Simulation summary

rev-vdW-DF2 gives H adsorbed on the Rh(111) surface with 2.5 preadsorbed EtCp ligands per nm² (A = 1.57 nm²) a nearest surface Rh distance from adsorbate H of 1.82 Å.